{"compound": "In1 La3 S6", "space_group": "R3, rhombohedral", "method": "DFT-r2SCAN", "remark": "doubtful", "hole mass (harmonic mean over directions) [m_e]": 2.079}
{"compound": "Cu2 S2 Se2 Sn1 Zn1", "space_group": "C2, monoclinic", "method": "MACE-MPA-0 (machine-learned potential)", "volume [Å³ per atom]": 22}
{"compound": "La2 Na1 Nb1 O6", "space_group": "R3, rhombohedral", "method": "DFT-PBEsol", "mean electron mass [electron masses]": 2.44}
{"compound": "Lu2InSe", "space_group": "R-3m", "system": "on the lattice of Sc2InSe", "method": "DFT-HSE06", "density of states within about 0.2 eV of the Fermi level [states/eV per atom]": 0.336, "mean Fermi velocity [10⁵ m/s]": 6.629}
{"compound": "Al2 As1 In3 N2 P2", "space_group": "Cm, monoclinic", "method": "DFT-HSE06", "theoretical band gap [eV]": 0.0}
{"compound": "Ca1 Cs1 Sb1", "space_group": "P4/nmm, tetragonal", "system": "on the lattice of CsSrSb", "method": "DFT-HSE06", "theoretical smallest direct gap [eV]": 1.939}
{"compound": "H2 Hf1 S1", "space_group": "R3m, rhombohedral", "method": "DFT-r2SCAN", "volume [Å³ per atom]": 11}
{"compound": "Be2 Pb3 S5", "space_group": "R-3m, rhombohedral", "method": "PET-OMAD-S (machine-learned potential)", "energy of formation [eV per atom]": -0.4}
{"compound": "GaAl2Sb3", "space_group": "P3m1", "system": "at 6 GPa", "method": "DFT-r2SCAN", "lowest optical phonon at the zone centre (negative if imaginary) [cm⁻¹]": 36.46, "mean lattice thermal conductivity at 300 K [W/(m K)]": 35.60, "lattice thermal conductivity across the c axis at 300 K [W/(m K)]": 36.43, "lattice thermal conductivity along the c axis at 300 K [W/(m K)]": 33.94, "mean lattice thermal conductivity at 300 K with a single isotope of each element [W/(m K)]": 36.55}
{"compound": "Mg2HgZn5Te8", "space_group": "P3m1", "method": "DFT-HSE06", "theoretical band gap [eV]": 1.5}
{"compound": "ordered Ba0.5Sr1.5Zn", "space_group": "P4mm, tetragonal", "method": "PET-OMat-S (machine-learned potential)", "remark": "without LO-TO splitting", "top optical phonon [cm⁻¹]": 106}
{"compound": "Pt5 Si1 Sn1", "space_group": "P4/mmm, tetragonal", "method": "DFT (LDA)", "energy of formation [eV per atom]": -0.6}
{"compound": "Ca1 Se4 Zn3", "space_group": "P-43m, cubic", "method": "DFT-PBEsol", "remark": "without LO-TO splitting", "top optical phonon [cm⁻¹]": 252}
{"compound": "O8 Si2 Ti1 W1", "space_group": "Imm2, orthorhombic", "method": "DFT-PBEsol", "remark": "doubtful", "bulk modulus [GPa]": 260}
{"compound": "Al2 Co1", "space_group": "Fm-3m, cubic", "method": "DFT-HSE06", "volume [Å³ per atom]": 15}
{"compound": "Br1 Cl5 Mn1 Tl2", "space_group": "I4mm, tetragonal", "system": "on the lattice of Cs2MnCl5Br", "method": "PBEsol+DMFT", "largest lasting moment of a d shell in the paramagnet [μB]": 3.257, "largest instantaneous moment of a d shell [μB]": 3.466}